First-principles data

According to MS2, Pt3Ca2Si (space group R-3m) has a cell volume per atom of 17.8 A^3/atom.
According to PET-OMat-S (machine-learned potential), Al4GaN2P3 (space group I-4m2) has a cell volume per atom of 16.1 A^3/atom.